Simulation summary

BeHgS₂ (No. 26) / mBJ / hole conductivity effective mass (directional harmonic mean): 0.715 m0
Zr3Rh2PdAl3 (P-62m) / HSEsol / DOS within ~0.2 eV of EF: 0.393 states/eV per atom
CaSO4 (Pmn21) / r2SCAN+rVV10 / theoretical bandgap energy: 6.66 eV
GaAlSSe2 (Cc) / DD-RSH-CAM / theoretical bandgap energy: 3.74 eV
HfSb₂ (No. 129), +2.25% shear strain between [110] and [001] / DFT (r2SCAN) / average nearest-neighbor distance: 2.966 angstrom / shortest Hf–X distance (X in the first shell): 2.998 angstrom / first-shell Hf bond distance (max.): 3.094 angstrom
AgSi (No. 11) / r2SCAN+D3(BJ) / mean atomic volume: 17.1 Å^3/atom
WVSiN (No. 25) / DFT (PBEsol) / Poisson's ratio (Voigt–Reuss–Hill average): 0.325 / polycrystalline longitudinal sound velocity: 6.336 km s⁻¹ / polycrystalline shear wave velocity: 3.230 km s⁻¹ / Debye temperature ΘD from the average sound velocity: 471.0 K
Sn3SeS5 (P3m1), +0.75% biaxial strain in the (0001) plane / HSE06+D3(BJ) / lowest optical-branch frequency at the BZ center (negative for an imaginary mode): 26.84 cm⁻¹
KNaHOCl (No. 6) / r2SCAN+D3(BJ) (remark: doubtful: it includes the strain energy of another functional's geometry) / mixing energy relative to K₂HOCl and Na₂HOCl in the P21/m structure: 10.88 meV per atom
2H-GaP, +3.6% biaxial strain in the (10-10) plane / DFT (r2SCAN) / strain energy Es: 29.79 meV per atom / avg. in-plane stress (+ = tension): 6.308 GPa
YSc₂InN (No. 123) / hybrid DFT (HSE06) / elastic constant C33: 222.6 GPa / elastic constant C44: 77.10 GPa / Poisson's ratio (Voigt–Reuss–Hill average): 0.191 / polycrystalline longitudinal sound velocity: 6.351 km s⁻¹ / polycrystalline shear wave velocity: 3.926 km s⁻¹ / Debye temperature ΘD from the average sound velocity: 481.7 K
tetragonal SrHfO₃, +1.5% biaxial strain in the (100) plane / HSE06+BSE / refractive index at λ = 589 nm from the Bethe–Salpeter equation: 2.137